First-principles data

* Li8TeSe3O16 (P2): evGW0@PBEsol onset of strong absorption (10 per μm) 5.938 eV, reflectance at 589 nm 7.604 %, refractive index at 589 nm 1.762, extinction coefficient at 589 nm 0.000, refractive index at 193 nm 2.075, extinction coefficient at 193 nm 0.580
* SrPd2AsP3 (Imm2), -0.8% biaxial strain in the (010) plane: r2SCAN+SOC volume 20 Å³/atom
* TiFe4Ir (F-43m), ferromagnetic alignment: r2SCAN+SOC calculated band gap 0.0 eV
* Hf2NiCu3AlGa (P3m1), +2.25% biaxial strain in (0001), no Poisson relaxation: DFT (PBEsol) density of states within about 0.4 eV of the Fermi level 0.437 states/eV per atom, energy relative to the unstrained cell 15.75 meV/atom, mean in-plane stress, positive in tension 7.440 GPa
* ordered Ta0.5Nb0.5Pt4 (Cmmm): r2SCAN meta-GGA energy of formation -0.4 eV/atom
* Zr3VS3Se5 (P3m1): rev-vdW-DF2 energy of formation -1.1 eV/atom
* CuAuLi8 (I4_1/a), (001) biaxial strain, ε = +1%: WC density of states within about 0.4 eV of the Fermi level 0.372 states/eV per atom
* Nb4W (I4/m): DFT (PBEsol) density of states within about 0.2 eV of the Fermi level 1.135 states/eV per atom
* Sc3MoHf3N8 (R-3m): PBEsol+DMFT largest lasting moment of a d shell in the paramagnet 0.436 μB, largest instantaneous moment of a d shell 1.748 μB, mass enhancement of the quasiparticles 1.202
* SiSe2 (P-3m1): TASK hole mass (harmonic mean over directions) 0.385 m_e
* cuprite (Cu2O), +6.75% [110]/[001] shear strain: HSE06 hybrid DFT calculated band gap 1.9 eV; vs lab value: unstrained Cu2O (Pn-3m): band gap 2.1 eV (direct)
* Ba4AsTe2I (I4/mmm): DFT (PBEsol) (remark: without LO-TO splitting) top optical phonon 148 cm-1
* NbS (I41md): PET-MAD-S 1.6 (machine-learned potential) energy of formation -1.1 eV/atom
* Sc5SeS4 (Immm), -1.5% uniaxial strain along [100], other dimensions held: r2SCAN meta-GGA density of states within about 0.2 eV of the Fermi level 0.534 states/eV per atom, energy relative to the unstrained cell 2.217 meV/atom, uniaxial stress, positive in tension -2.665 GPa
* chalcopyrite AgGaTe2, uniaxial strain ε = -0.5% along [110]: HSE06 hybrid DFT calculated smallest direct gap 1.194 eV, hole mass (harmonic mean over directions) 0.212 m_e, energy relative to the unstrained cell 0.128 meV/atom, uniaxial stress, positive in tension -0.251 GPa; vs lab value: unstrained AgGaTe2 (chalcopyrite, I-42d): band gap 1.32 eV (298 K, direct)
* CsICl6 (R-3): HSE06+BSE binding energy of the lowest direct exciton 1.570 eV, energy of the lowest bright exciton 2.237 eV, onset of strong absorption (10 per μm) 2.147 eV